Calculated properties

[HSE06 hybrid DFT] zinc-blende gallium(III) antimonide, defect pair of a missing antimony atom and a beryllium substitutional on gallium, in its lowest form at each charge (remark: a charge isn't stable at this strain; not checked against measurements): change in formation energy at -2% biaxial strain in the (001) plane in the most favourable orientation (charge +2, Fermi level at the valence band top) = 246 meV, change in formation energy at -1% strain under uniaxial stress along [110] in the most favourable orientation (charge +2, Fermi level at the valence band top) = 143 meV
[HSE06 hybrid DFT] diamond (carbon), defect pair of a substitutional nitrogen dopant and a substitutional beryllium dopant, in its lowest form at each charge (remark: a charge isn't stable at this strain): change in formation energy at -2% biaxial strain in the (001) plane in the most favourable orientation (charge +1, Fermi level at the valence band top) = 450 meV, change in formation energy at +2% biaxial strain in the (001) plane in the most favourable orientation (charge +1, Fermi level at the valence band top) = -155 meV